Task: estimate the r²SCAN molecular dynamics result for the recoil ejection of H from the surface of slab of Si(100)-(2×1) with each dimer atom capped by one H and HCl subsequently added at an areal density of 2.5 nm⁻² (H atom 0.32 Å below the topmost atom, with 1 H-Si bond to the surface, 4.171 eV recoil along the outward surface normal, 1.18 nm² cell, 0 K, single trajectory).
Answer: F_restoring on H at t = 1.96 fs 2.45 eV/Å, F_restoring on H at t = 4.27 fs 2.84 eV/Å, F_restoring on H at t = 7.42 fs 1.41 eV/Å, F_restoring on H at t = 11.76 fs 0.58 eV/Å and F_restoring on H at t = 19.39 fs 0.13 eV/Å